A surface O atom (bonded to 2 Si, and to Hf of the adsorbate; 0.8 Å below the adsorbate-free surface's top heavy atom) beside intact adsorbed Hf(OMe)4 on dried non-crystalline SiO2 with strained, surface-exposed Si and free OH at an areal density of 1.4 nm⁻² (coverage 0.69 per nm²) was studied in r²SCAN ΔSCF on r²SCAN+rVV10 geometries (remark: its lab check passed, but had no case like this; one small patch, and a learned potential made the glass; the surface is metastable, as it has a lower form; at best metastable, as a reacted form is lower), where its O 1s core-level binding energy (CLBE, from the surface's pre-adsorption vacuum level, aligned to one measured peak) equals 537.62 eV, its ΔEB(O 1s) relative to the substrate line equals -0.55 eV, its initial-state contribution to the substrate-referenced oxygen 1s binding-energy shift equals 0.04 eV and its relaxation contribution to the O 1s chemical shift with respect to the substrate peak equals -0.59 eV.

A surface O atom (bonded to 2 Hf, and to Hf of the adsorbate; 0.5 Å below the adsorbate-free surface's top heavy atom; one of 2 alike) beside the adsorbed product of the step O-H* + (O)2Hf(NEtMe)2* → (O)3Hf(NEtMe)* + HNEtMe (earlier: Hf(NEtMe)4 binds at O-H and loses NEtMe as HNEtMe, then the grafted group loses NEtMe as HNEtMe to another O-H) on monoclinic HfO2(-111) hydroxylated to 2.3 bridged and 2.3 terminal OH groups/nm² (coverage 0.76 per nm²) was studied in r²SCAN ΔSCF on r²SCAN+rVV10 geometries (remark: its lab check passed, but had no case like this; the product may have lower forms), where its O 1s core-level binding energy (CLBE, from the surface's pre-adsorption vacuum level, aligned to one measured peak) equals 535.54 eV, its ΔEB(O 1s) relative to the substrate line equals 0.34 eV, its initial-state contribution to the substrate-referenced oxygen 1s binding-energy shift equals 0.21 eV and its relaxation contribution to the O 1s chemical shift with respect to the substrate peak equals 0.13 eV.

An O atom (in Cl2HHfO; bonded to H and Hf; accepting an H bond from O) of the adsorbed product of the step O-HfCl3* + H2O → O-HfCl2(OH)* + HCl (earlier: HfCl4 binds at O-H and loses Cl as HCl) on hydroxylated α-Al2O3(0001), with 15.3 bridging OH per nm² (coverage 0.73 per nm²) was studied in PBEsol ΔSCF on r²SCAN+rVV10 geometries (remark: its lab check passed, but had no case like this; the product may have lower forms), where its O 1s core-level binding energy (CLBE, from the surface's pre-adsorption vacuum level, aligned to one measured peak) equals 535.83 eV and its ΔEB(O 1s) relative to the substrate line equals 1.49 eV.